Computed values

formula & case & theory & remark & film energy relative to the wurtzite-type film [meV per formula unit] \\
\hline
layered hexagonal (held flat) Al0.75Sc0.25N with La on 16.7% of the cation sites & clamped to the wurtzite phase's (0001) plane at +1% biaxial strain, one quasi-random Al28Sc12La8N48 cell & DFT-r2SCAN & not checked against measurements & 266.5 \\